Simulation summary

formula & case & method & remark & isotropic Mo-95 hyperfine coupling of the atom with the most spin (charge state -2) [MHz] \\
\hline
an S vacancy near the interface of amorphous HfO2 on monolayer MoS2 & 1.5 Å into the monolayer MoS2 from interface 2, at a site bonded to 3 Mo & HSE06+D3(BJ) & one site in one model; this method missed its lab check & 35.3 \\